With PBEsol, we obtain for TaOsAgZn (P4mm, tetragonal) (pressure: 8 GPa) a volume of 14.9 Å³ per atom.
With PBEsol, we obtain for FeCoPdNi (Pmmm) a volume of 11.8 Å³ per atom.
Calculations on WMoN2 (P3m1) (P3m1 order with 12% unlike pairs) with LDA yield a volume of 9.8 Å³ per atom.
With LAK, we obtain for MgSnN2 (P3m1, trigonal) a volume of 14.2 Å³ per atom.